Computed values

When Hf6AlAs2 (P-62m) is calculated with HISS, the density of states within about 0.4 eV of the Fermi energy is 0.239 states/eV per atom.
When a substitutional carbon impurity at the nitrogen site (site 3 of 4) in rhombohedral Zr₄Ti₂NbN₇ (R3̄m, no. 166) (3.57% C) is calculated with GGA-PBEsol (remark: doubtful: the cells may differ in a second way, such as a distortion that only some of them made, so their differences needn't come from the stated change), the density of states within about 0.4 eV of the Fermi energy is 0.365 states/eV per atom.
We ran r2SCAN meta-GGA on a substitutional chlorine impurity at the sulfur site in tetragonal Pt₂AgS₄ (I4₁/amd, no. 141) (1 in 16) and found that its density of states within about 0.4 eV of the Fermi energy is 0.245 states/eV per atom.
When neutral indium on the hafnium site (site 2 of 2) in monoclinic Hf₂InTe₄ (P2/m, no. 10) (28-atom cell) is calculated with r2SCAN meta-GGA, the density of states within about 0.4 eV of the Fermi energy is 0.315 states/eV per atom.
We ran GGA-PBEsol on a neutral Ir vacancy (site 2 of 4) in V2Ir9Ni (P4/mmm) (48-atom cell) and found that its density of states within about 0.4 eV of the Fermi energy is 0.912 states/eV per atom.
We ran TASK on monoclinic CaMgY₂O₈ (Cm, no. 8) (remark: doubtful: the average over energy may be far from the value at the Fermi level itself, and can even change the other way) and found that its density of states within about 0.4 eV of the Fermi energy is 0.787 states/eV per atom.
We ran r2SCAN+rVV10 on 6H-BaFeO₃ and found that its density of states within about 0.4 eV of the Fermi energy is 0.228 states/eV per atom, its DOS spin polarization near EF is -92.14 % and its maximum local spin moment is 3.751 μB.
We ran rev-vdW-DF2+U on Te substituting for Cu in T′-La2CuO4 (I4/mmm) (1 in 5) (remark: doubtful: the average over energy may be far from the value at the Fermi level itself, and can even change the other way) and found that its density of states within about 0.4 eV of the Fermi energy is 0.192 states/eV per atom.
We ran HISS on tetragonal SrMg₄Pd₂ (P4₂/mnm, no. 136) and found that its density of states within about 0.4 eV of the Fermi energy is 0.352 states/eV per atom.
We ran optB88-vdW on a substitutional indium impurity at the chromium site in hexagonal Cr₂N (1 in 18) and found that its density of states within about 0.4 eV of the Fermi energy is 1.063 states/eV per atom.
When a substitutional phosphorus impurity at the nitrogen site (site 4 of 5) in rhombohedral Al₂B₅N₅As₂ (R3m, no. 160) (5% P) is calculated with r2SCAN meta-GGA, the density of states within about 0.4 eV of the Fermi energy is 0.071 states/eV per atom.
When a substitutional germanium impurity at the silicon site in tetragonal GdFeSi (P4/nmm, no. 129) (1 in 8) is calculated with r2SCAN meta-GGA (remark: doubtful: it relaxed to a cell whose proportions differ from the given one's by over 8%), the density of states within about 0.4 eV of the Fermi energy is 0.610 states/eV per atom, the DOS spin polarization near EF is -8.88 %, the cell spin magnetic moment is 81.96 μB and the maximum local spin moment is 7.314 μB.
We ran HSE06 hybrid DFT on Cd substituting for Pd in Sr2PdNiAs4 (Pm) (1 in 4) (remark: doubtful: the average over energy may be far from the value at the Fermi level itself, and can even change the other way) and found that its density of states within about 0.4 eV of the Fermi energy is 0.312 states/eV per atom.
We ran HISS on a neutral cobalt vacancy (site 1 of 2) in rhombohedral Fe₃Co₄ (R3̄m, no. 166) (28-atom cell) and found that its density of states within about 0.4 eV of the Fermi energy is 0.170 states/eV per atom, its DOS spin polarization near EF is 3.01 %, its cell spin magnetic moment is 62.81 μB and its maximum local spin moment is 3.316 μB.
When tetragonal Cu₂MnGaSe₄ (I4̄2m, no. 121) is calculated with r2SCAN meta-GGA, the density of states within about 0.4 eV of the Fermi energy is 0.399 states/eV per atom, the DOS spin polarization near EF is 56.06 % and the maximum local spin moment is 4.256 μB.
When a neutral silver vacancy in hexagonal CaLa₂Ag₆ (P6/mmm, no. 191) (27-atom cell) is calculated with HISS, the density of states within about 0.4 eV of the Fermi energy is 0.561 states/eV per atom.
We ran r2SCAN+SOC on tetragonal LuPd₂Si₂ (I4/mmm, no. 139) and found that its density of states within about 0.4 eV of the Fermi energy is 0.450 states/eV per atom.
We ran r2SCAN meta-GGA on a substitutional cobalt impurity at the iron site (site 2 of 2) in tetragonal Fe₄Pt₃Ni₇ (P4/mmm, no. 123) (25% Co) and found that its density of states within about 0.4 eV of the Fermi energy is 0.905 states/eV per atom, its DOS spin polarization near EF is -60.25 %, its cell spin magnetic moment is 16.87 μB and its maximum local spin moment is 2.988 μB.
When Sb substituting for In in Ni3In (P63/mmc) (1 in 6) is calculated with r2SCAN meta-GGA, the density of states within about 0.4 eV of the Fermi energy is 0.886 states/eV per atom, the DOS spin polarization near EF is -28.99 % and the maximum local spin moment is 0.242 μB.
We ran GGA-PBEsol on a neutral rubidium vacancy in tetragonal Rb₂NbBr₄I₂ (I4/mmm, no. 139) (36-atom cell) (remark: doubtful: a missing or small moment may come from starting with too little spin, or none) and found that its density of states within about 0.4 eV of the Fermi energy is 0.709 states/eV per atom.
We ran HSE06 hybrid DFT on a neutral aluminum vacancy (12-fold site) in orthorhombic PtAl₃ (Cmcm, no. 63) (32-atom cell) and found that its density of states within about 0.4 eV of the Fermi energy is 0.254 states/eV per atom.
We ran DFT-LDA on neutral aluminum on the scandium site (site 3 of 4) in tetragonal Sc₉ZrAl₂ (P4/mmm, no. 123) (24-atom cell) and found that its density of states within about 0.4 eV of the Fermi energy is 1.298 states/eV per atom.
We ran GGA-PBEsol on hexagonal NbAuAl (P6̄m2, no. 187) and found that its density of states within about 0.4 eV of the Fermi energy is 0.628 states/eV per atom.
When orthorhombic WIr (Cmmm, no. 65) is calculated with HSE06 hybrid DFT, the density of states within about 0.4 eV of the Fermi energy is 0.552 states/eV per atom.
We ran MS0 on neutral vanadium on the tungsten site in tetragonal V₃W (P4/mmm, no. 123) (32-atom cell) and found that its density of states within about 0.4 eV of the Fermi energy is 1.383 states/eV per atom.
When O substituting for N in Hf4ZnSnN2 (P-6m2) (1 in 8) is calculated with r2SCAN meta-GGA, the density of states within about 0.4 eV of the Fermi energy is 0.347 states/eV per atom.
When Sn3Ge13 (Cm) is calculated with revTPSS, the density of states within about 0.4 eV of the Fermi energy is 0.125 states/eV per atom.
When 6R-TaSe₂ (R3m, no. 160) is calculated with SCAN+rVV10, the density of states within about 0.4 eV of the Fermi energy is 0.531 states/eV per atom.
We ran HISS on a substitutional oxygen impurity at the nitrogen site (site 1 of 7) in monoclinic Zr₃Ti₃NbN₇ (Cm, no. 8) (1 in 21) and found that its density of states within about 0.4 eV of the Fermi energy is 0.292 states/eV per atom.
When a substitutional lead impurity at the aluminum site (11-fold site) in epsilon-Fe₅Al₈ (1 in 16) is calculated with DFT-LDA, the density of states within about 0.4 eV of the Fermi energy is 0.659 states/eV per atom, the DOS spin polarization near EF is -51.31 %, the cell spin magnetic moment is 14.12 μB and the maximum local spin moment is 1.885 μB.
We ran OFR2 on triclinic Y₆Si₂SbTe₃ (P1̄, no. 2) and found that its density of states within about 0.4 eV of the Fermi energy is 0.246 states/eV per atom.
We ran r2SCAN+SOC on a substitutional scandium impurity at the hafnium site in monoclinic Hf₂TiInC (P2/m, no. 10) (1 in 12) and found that its density of states within about 0.4 eV of the Fermi energy is 0.620 states/eV per atom.